Simulation summary

GGA-PBEsol predicts that Ni (Fm-3m) (in shear on (110) along [1-10], other stresses relaxed) has an energy increase ΔE relative to the unsheared crystal at 1.4% shear strain of 0.5 meV/atom, an energy increase ΔE relative to the unsheared crystal at 3.5% shear strain of 2.7 meV/atom, an energy increase ΔE relative to the unsheared crystal at 7% shear strain of 10.7 meV/atom, an energy increase ΔE relative to the unsheared crystal at 10.5% shear strain of 23.1 meV/atom, an energy increase ΔE relative to the unsheared crystal at 14% shear strain of 38.7 meV/atom and an energy increase ΔE relative to the unsheared crystal at 17.5% shear strain of 56.3 meV/atom.
rev-vdW-DF2 gives SiH3N(C(CH3)(NCH(CH3)2))(CH(CH3)2)* on Ni/Si-terminated NiSi(111) a minimum adsorbate–surface N–Si distance of 1.93 Å, a r_max(C–C), adsorbate-internal bonds of 1.53 Å, a max. C-N bond length (adsorbate) of 1.50 Å, an intra-adsorbate N–Si bond length of 1.79 Å and a max. Si-H bond length (adsorbate) of 1.50 Å.
RPBE//r²SCAN+rVV10 predicts that the reaction NiBr* + Cl* → Ni vacancy + NiClBr(g) at a top Ni atom (originally bonded to 5 Cl) on NiCl2(10-14) (1.44 nm² cell) (remark: not checked against measurements) has a desorption energy of the etching product of 1.31 eV.
HSE06 gives Cu replacing Hf in monoclinic HfO2 (charge -1, spin 1, about C1 symmetry, nucleus: Hf with 7 O at 2.04 to 2.24 Å, 3.08 Å from the atom with the most spin) (remark: hardly checked against measurements for such a metal; the ground state is unsure; the isotropic part lacks core polarization) a ¹⁷⁷Hf isotropic hyperfine parameter a_iso of -5.65 MHz and an axial part (A∥ − A_iso)/2 of the ¹⁷⁷Hf hyperfine tensor of 0.30 MHz.
HSE06 on r²SCAN geometries predicts that an O atom (bonded to 2 In and 1 Ga; 3.06 Å from the defect) at an O vacancy holding one H (charge -1; as H on metal; the missing O was bonded to 1 In, 2 Ga and 1 Zn; nearest metals Ga at 1.9 Å, Ga at 2.2 Å, In at 2.3 Å, Ga at 2.9 Å and Zn at 3.0 Å) in amorphous InGaZnO4 of low density (4.75 g/cm³) (remark: such values missed their lab check; a learned potential made the glass; metals trap two of the electrons, and in HSE06 such forms are almost never as stable as charge +1) has a ¹⁷O NMR quadrupolar coupling parameter C_Q of 6.51 MHz.
r²SCAN gives tetragonal-phase WSi2(110) / TiN(111) (Ti-terminated) coincidence interface containing interstitial N (one solute atom per 0.71 nm², matched at 4:9 surface cells, rotated by 0.2°, TiN strained by 1.2% and 0.4%) (remark: not checked against measurements; an idealized interface, with no sites tried inside the TiN; the conductor would break within itself first) a free-surface segregation energy from an interstitial site in bulk WSi2 (negative if bound), solute on the TiN fracture surface of -5.90 eV.
transition-state theory on rev-vdW-DF2//r²SCAN+rVV10 gives the reaction WCl5 → WCl4* + Cl* on pristine TiN(100) (1.16 nm² cell, gas at 10 Pa) (remark: this method missed its lab check on sticking probabilities; its electronic state is in doubt; the product can fall back, so it assumes a further step that takes 1 s) a common logarithm of the net per-site reaction rate in s⁻¹ at 150 °C, competition from other reactions ignored of 1.2, a common logarithm of the net per-site reaction rate in s⁻¹ at 250 °C, competition from other reactions ignored of 1.1, a common logarithm of the net per-site reaction rate in s⁻¹ at 350 °C, competition from other reactions ignored of 1.0 and a common logarithm of the net per-site reaction rate in s⁻¹ at 450 °C, competition from other reactions ignored of 0.9.
r²SCAN gives the 90° Shockley partial in InP (F-43m) (Burgers vector 1/6⟨112⟩, line along ⟨110⟩, glide plane (111), core structure: glide set, with the single-period reconstruction, dipole array with cores 20 Å apart) (remark: not checked against measurements) a smallest In-P bond distance at the In core of 2.51 Å, a longest In–P bond length in the In dislocation core of 2.67 Å and an In–In bond distance in the In core of 2.83 Å.
r²SCAN on r²SCAN+rVV10 geometries gives a Hf atom (in C2H5Cl2HfO2; bonded to 2 O and 2 Cl, and to 2 O of the surface) of the adsorbed product of the step O-HfCl3* + glycol → O-HfCl2(OCH2CH2OH)* + HCl (earlier: HfCl4 binds at O-H and loses Cl as HCl) on α-cristobalite SiO2(101) with 4.9 single silanols per nm² (coverage 0.61 per nm²) (remark: the product may have lower forms) an initial-state Bader charge of Hf (no core hole) of 2.56 e, a Bader atomic charge q(Hf) in the core-hole final state, hole charge counted of 2.65 e and a ΔN_Bader of the adsorbate (core-hole state minus ground state, overestimates charge transfer) of 0.29.
LAK on r²SCAN geometries gives an H atom (nearest O at 1.005 and 2.96 Å; its O has Ga at 1.89 Å (which has 4 O), Ga at 2.05 Å (5 O)) at interstitial H (charge 0; as a hydroxyl; nearest metals Ga at 2.1 Å, Ga at 2.4 Å, Ga at 2.6 Å, Ga at 2.9 Å and Ga at 3.4 Å) in Ga2O3 in the amorphous state (remark: not checked against measurements; a learned potential made the glass; this form is never the stable one in HSE06) an A_iso(¹H) of -12.8 MHz, a ¹H A-tensor principal value (smallest by absolute value) of -44.1 MHz, an intermediate-magnitude principal value of the ¹H hyperfine tensor of -44.8 MHz and a ¹H hyperfine interaction along the principal axis of strongest coupling of 50.6 MHz.
TASK gives interstitial H near the interface of amorphous Al2O3 on amorphous SiO2 (1.5 Å into the amorphous SiO2 from interface 2, bonded to 1 O at charge +1, bonded to 1 Al at charge -1) (remark: one site in one model; a metastable level in HSE06; the H stays a proton, with its electrons on the stack's own atoms; the same calculation in HSE06 missed its lab check) a trap energy E_T − E_V for the +1/0 transition, with respect to the a-Al2O3 valence band of 4.83 eV and a trap energy E_T − E_V for the 0/-1 transition, with respect to the a-Al2O3 valence band of 1.46 eV.
r²SCAN + Kubo-Greenwood on PBEsol geometries predicts that randomly distributed Ir_Si substitutional defects in IrSi (Pnma) (12.0 per 100 lattice sites, or 24% of the Si sites, atoms at rest, averaged over directions) (remark: not checked against measurements; part may come from the host's own distortion; many defects may have changed form on relaxing; a cell changed shape, which a film might not allow) has a residual resistivity ρ_0 of 212 μΩ cm and a residual resistivity per unit defect concentration of 18 μΩ cm per % of sites.